DFT results

transition-state theory on r²SCAN+rVV10 run on amorphous SiO2 with 4.1 OH per nm², reaction [C2H2N3]* + Mo(CO)6 → [C2H2N3]Mo(CO)5* + CO at a full inhibitor layer of 1,2,4-triazole (bound by triazole + OH* → C2H2N3* + H2O; 3.4 per nm²), 1.45 nm² cell, gas at 10 Pa (remark: not checked against measurements; one patch of a glass that a learned potential made; the slab has a lower form; with estimated vibrations) finished: Arrhenius activation energy of the gaseous product's desorption step, 250 °C = 0.10 eV, log10 of the pre-exponential factor for product desorption in s⁻¹ at 250 °C = 13.5, lg(k_des/s⁻¹) for gaseous product desorption, T = 250 °C = 12.6
DD-PBE0 on r²SCAN geometries run on single In interstitial in borosilicate glass containing four B per 15 Si atoms, charge state q = +3, electron chemical potential at midgap, average over the cells' most stable sites (remark: not checked against measurements; the glass is a bond-switching model) finished: incorporation energy relative to an isolated In atom = 3.29 eV
rev-vdW-DF2//r²SCAN+rVV10 run on initially bare Si0.5Ge0.5(100), with buckled dimers (p(2×2)), after adsorbing 1.6 HCl per nm², reaction HCl(g) → HCl(surface, split or whole), 1.23 nm² cell (remark: r2SCAN+rVV10 missed its lab check on metals; one random arrangement of the alloy) finished: mean reaction energy between zero coverage and this coverage = -2.14 eV, mean energy of reaction for raising the coverage from 0.8 per nm² to this value = -2.20 eV
rev-vdW-DF2 run on reaction Ti(HN(CH3)2)(N(CH3)2)(NH)* → Ti(N(CH3)2)(NH)* + HN(CH3)2* on N/Ti-terminated TiN(100) finished: Ti-N bond length in the transition state (breaking bond) = 2.90 Å, modulus of the imaginary harmonic frequency of the transition structure on a rigid slab = 109 1/cm, q_Bader(ads) at the TS = -0.23 e, ZPE difference between transition state and initial state = 0.00 eV
rev-vdW-DF2//r²SCAN+rVV10 run on SnF4(001) surface, ligand transfer F* + SiHCl(CH3)2 → Cl* + SiHF(CH3)2, which hands Cl to a top Sn atom (originally bonded to 6 F), 1.65 nm² supercell (remark: r2SCAN+rVV10 missed its lab check on barriers; a higher saddle may lie on the way) finished: activation barrier relative to the adsorbed state = 0.77 eV, transition-state energy relative to the separated reactants = 0.15 eV, transition-state energy relative to the adsorbed products = 1.24 eV
r²SCAN+rVV10 run on Co(0001), with a full layer of H in fcc hollows, HfCl4 adsorbed, 0.84 nm² cell finished: shortest Hf–H distance between the molecule and the surface (Hf in the molecule, H in the surface) = 3.57 Å, Bader charge of the adsorbate = -0.02 e
harmonic transition-state theory on optB88-vdW//rev-vdW-DF2 run on decomposition of chemisorbed or physisorbed CH2 to surface-bound CH and H on Al/Ni-terminated NiAl(110) (remark: the same calculation in rev-vdW-DF2 missed its lab check on barriers) finished: log10 of the forward rate constant in s⁻¹ at 200 °C = 10.1, log10 of the forward rate constant in s⁻¹ at 300 °C = 10.6, log10 of the forward rate constant in s⁻¹ at 400 °C = 11.0, common logarithm of the rate constant of the back reaction in s⁻¹ per site, at 300 °C and unit coverages = 7.5
rev-vdW-DF2 run on adsorbed C atom on Ir(111) finished: closest C(ads)–Ir(surf) contact = 1.93 Å
r²SCAN+rVV10 run on bare W(110) slab, reaction C6H6N* + H2 → aniline + H* at a full inhibitor layer of aniline (bound by aniline → C6H6N* + ½ H2; 2.0 per nm²), surface cell area 1.48 nm² (remark: this method missed its lab check on layers' densities and losses; a barrierless path may exist; the saddle covers only part of the step) finished: transition-state energy relative to the separated reactants = -0.18 eV, largest E_a from a path minimum = 1.25 eV
harmonic transition-state theory on rev-vdW-DF2 run on reaction BC* → B* + C* on Si-terminated tetragonal WSi2(112) (remark: this method missed its lab check on barriers; an adsorbed atom has sunk below the surface; the surface itself rearranges) finished: common logarithm of the rate constant of the back reaction in s⁻¹ per site, at 300 °C and unit coverages = 4.8
rev-vdW-DF2 with HSE06 band edges run on ZrO2 (P42/nmc, tetragonal), selenium at the oxygen position, chemical potentials referenced to the elemental phases (remark: not checked against measurements) finished: energy of defect formation with the Fermi level at the gap centre = 7.10 eV, lowest-formation-energy charge state at midgap = 0.00 e
PBE0-D3(BJ) run on gas-phase reaction Mg(iPr)2 → Mg(iPr) + iPr finished: R(Mg-C_LG) in the reactant, LG = leaving group = 2.119 Å, summed Wiberg-Mayer bond order to the departing ligand = 0.47, relaxed force constant of the breaking bond = 140 N/m, total Bader charge of the departing ligand in the reactant complex = -0.76 e, vertical electronic dissociation energy (unrelaxed fragments) = 236 kJ mol⁻¹
scalar-relativistic Hartree-Fock run on single gas-phase pair of neutral Zn and Tc atoms, lowest-energy state found, separate α and β spatial orbitals (remark: unlike r2SCAN's) finished: difference between the numbers of majority- and minority-spin electrons at 2 Å = 5
HSE06 on r²SCAN+rVV10 geometries run on Sb-doped tetragonal (P42/nmc) Hf0.5Zr0.5O2 with Sb on 6.25% of cation sites and compensating vacancies on 1.56% of O sites, zero stress, one Hf15Zr15Sb2O63 special quasirandom structure (SQS) (remark: not checked against measurements; the tetragonal cell is distorted, and is tetragonal only on average) finished: highest occupied state relative to that of the ferroelectric Pca2_1 phase (anion alignment) = -0.33 eV, E_CBM − E_CBM(polar Pca21 phase), aligned at the anions = 0.46 eV
ωB97M-V/C-PCM//B3LYP-D4 run on neutral aqueous hydrolysis of GeH2(OH)–SnH3 (a cluster mimicking GeSn) at the Ge–Sn bond, direct pathway with no adduct intermediate, in pure water, 3 extra water molecules treated explicitly (remark: this method missed its lab check) finished: free energy of the pre-reaction complex with respect to the isolated reactants at 25 °C = 18.6 kJ mol⁻¹, relative Gibbs free energy of TS1 (Ge-O bond making, Ge-Sn bond breaking, 25 °C, separated reactants = 0) = 123.9 kJ mol⁻¹, Gibbs free energy change from the separated reactants to the bond-cleaved intermediate bearing a new group on the central atom at 25 °C = 123.6 kJ mol⁻¹, ΔG(separated reactants → TS2) at 25 °C (H transfer) = 122.3 kJ mol⁻¹, Gibbs energy ΔG of the post-reactive complex relative to the reactants at infinite separation (25 °C) = 29.3 kJ mol⁻¹
DFT-PBEsol run on Pt diffusion along the Σ9 (221)[1-10] symmetric tilt grain boundary in fcc Cu (remark: the same calculation in r2SCAN missed its lab check) finished: E_a along [1-10], with any defect formation energy included = 1.17 eV, E_a along [11-4], with any defect formation energy included = 1.17 eV